When orthorhombic NbW₂Mo₃ (No. 38) is calculated with MACE-MPA-0 (machine-learned potential), the formation energy is -0.05 eV per atom.
We ran PET-OMAD-S+D3(BJ) (machine-learned potential) on a sheet of InGaSSe (R3m) (1 layer) and found that its formation energy is -0.43 eV per atom.
We ran PET-OMAD-S (machine-learned potential) on monoclinic W₂Mo₃ (No. 12) and found that its formation energy is 0.00 eV per atom.
When a sheet of rhombohedral GeSb₂Se₂Te₂ (No. 160) (1L) is calculated with rev-vdW-DF2, the formation energy is -0.11 eV per atom.
When rhombohedral In₄Al₃GaO₁₂ (No. 146) is calculated with r2SCAN (remark: doubtful: it includes the strain energy of another functional's geometry), the formation energy is -2.37 eV per atom.
When orthorhombic RhCoPtAl₃ (No. 71) is calculated with PET-OMat-S (machine-learned potential), the formation energy is -0.86 eV per atom.
We ran PBEsol+D3(BJ) on In2SeS (R3m) (remark: doubtful: it includes the strain energy of another functional's geometry) and found that its formation energy is -0.55 eV per atom.
When orthorhombic Ti₂N₂ClBr (No. 25) is calculated with RPBE (remark: doubtful: it includes the strain energy of another functional's geometry), the formation energy is -1.34 eV per atom.